CsRbPdS<sub>2</sub> (Imm2), neutral Rb self-interstitial (Rb<sub>i</sub>), 35-site supercell, all Δμ = 0 relative to the elemental phases by SevenNet-0 (machine-learned potential) -> formation energy 1.08 eV
Pt4NiCuAl9 (P1), neutral Al vacancy (site 5 of 9), 45-atom cell, from the pure elements by r2SCAN-L (remark: doubtful: it includes the strain energy of another functional's geometry) -> formation energy 2.17 eV
La<sub>3</sub>SO<sub>3</sub> (R-3), neutral S vacancy defect (Vac<sub>S</sub>), 28-site supercell, all Δμ = 0 relative to the elemental phases by LDA (remark: doubtful: it includes the strain energy of another functional's geometry) -> formation energy 5.26 eV
Ti<sub>4</sub>NiAgAl<sub>6</sub> (Imm2), neutral Ni antisite on the Al site (Ni<sub>Al</sub>) (site 4 of 6), 24-site supercell, all Δμ = 0 relative to the elemental phases by r2SCAN -> formation energy 0.41 eV
Zr<sub>2</sub>PdAu (P4/mmm), neutral Au vacancy defect (Vac<sub>Au</sub>), 32-site supercell, all Δμ = 0 relative to the elemental phases by r2SCAN+SOC (remark: doubtful: it includes the strain energy of another functional's geometry) -> formation energy 2.54 eV
RbLi₂F₃ (I4/mmm), neutral fluorine vacancy (4-fold site), 30-atom supercell, elemental reference states by SevenNet-0 (machine-learned potential) -> formation energy 5.59 eV
Ag<sub>5</sub>Cu<sub>2</sub> (I4/mmm), neutral Ag vacancy defect (Vac<sub>Ag</sub>) (site 3 of 3), supercell of 35 atoms, under silver-rich conditions by r2SCAN -> formation energy 0.84 eV
SrCaAuSi<sub>3</sub> (Fmmm), neutral Ca antisite on the Sr site (Ca<sub>Sr</sub>), 24-site supercell, all Δμ = 0 relative to the elemental phases by HSE06 (remark: doubtful: it includes the strain energy of another functional's geometry) -> formation energy 0.04 eV